Simulation summary

## bismuth antimonide Bi7Sb [R3m, rhombohedral]
PET-OMAD-S (machine-learned potential) results
enthalpy of mixing ΔH_mix with respect to pure R-3m bismuth and R-3m antimony: 1.174 meV/atom